According to PBEsol, YScAg4 (space group Cmmm) has a frequency of the lowest Γ-point optical mode (negative values denote imaginary frequencies) of 22.58 cm⁻¹, an e-ph coupling constant of 0.158 and a mean free path of electrons at 300 K of 16.24 nm.